DFT results

Task: estimate the HSE06 ΔSCF on r2SCAN+rVV10 geometries result for a Ti atom (in Cl3Ti; bonded to 3 Cl, and to 2 O of the surface) of the adsorbed product of the step O-H* + TiCl4 → O-TiCl3* + HCl on hydroxylated monoclinic ZrO2(-111) surface (4.5 bridging OH/nm²) (coverage 0.75 × 10¹⁴ cm⁻²) (remark: its lab check passed, but had no case like this; its calibration, in a metal, may not carry over; the product may have lower forms; less sure, as electrons probably drifted into a level that the hole pulls down; less sure for a transition metal in a compound).
Answer: Ti 2p3/2 core-level binding energy (CLBE, from the surface's pre-adsorption vacuum level, aligned to one measured peak) 462.19 eV

Q: What does r2SCAN ΔSCF on r2SCAN+rVV10 geometries give for a surface Ti atom (bonded to 12 Ti, and to Hf of the adsorbate; 0.6 Å below the adsorbate-free surface's top heavy atom) beside reacted HfCl4 (split into Cl2Hf (on Ti) and 2 × Cl (on Ti)) on bare Ti(0001) slab (coverage 0.84 × 10¹⁴ cm⁻²) (remark: its lab check passed, but had no case like this; other products may be lower)?
A: The Ti 2p3/2 binding energy (referenced to the Fermi level, calibrated to one measured line) is 452.96 eV, the ΔBE(Ti 2p3/2) vs. the substrate peak is -0.77 eV, the Ti 2p3/2 initial-state shift vs. the substrate line is -0.89 eV and the Ti 2p3/2 core-level shift from the substrate line (final-state part only) is 0.12 eV.

Q: What does r2SCAN ΔSCF on r2SCAN+rVV10 geometries give for a surface Ti atom (bonded to 5 N, and to W of the adsorbate; level with the adsorbate-free surface's top heavy atom) beside the adsorbed product of the step W(CO)6 → W(CO)5* + CO* on bare TiN(100) (coverage 0.86 per nm²) (remark: its lab check passed, but had no case like this; the program warned about the relaxation's electronic state; its calibration, in a metal, may not carry over; the product may have lower forms)?
A: The Ti 2p3/2 binding energy (referenced to the Fermi level, calibrated to one measured line) is 455.02 eV.

Q: What does r2SCAN ΔSCF on r2SCAN+rVV10 geometries give for a surface Ti atom (bonded to 4 O, and to O of the adsorbate; 1.6 Å below the adsorbate-free surface's top heavy atom) beside intact adsorbed butanal on hydroxyl-covered anatase TiO2(001) with a terminal OH density of 4.7 × 10¹⁴ cm⁻² (coverage 0.78 × 10¹⁴ cm⁻²) (remark: the real surface's full reconstruction is left out; its calibration, in a metal, may not carry over; at best metastable, as a reacted form is lower; a bond of the surface opens; less sure for a transition metal in a compound)?
A: The Ti 2p3/2 core-level binding energy (CLBE, from the surface's pre-adsorption vacuum level, aligned to one measured peak) is 463.15 eV.